Computed values

When Li2ZnSiO4 (I-4) is calculated with r²SCAN, the density is 3.50 g/cm³, the energy above competing phases is 17 meV/atom and the cohesive energy is 5.06 eV/atom.

When LaK2ClF4 (P4/mmm, tetragonal) is calculated with r²SCAN, the density is 3.43 g/cm³.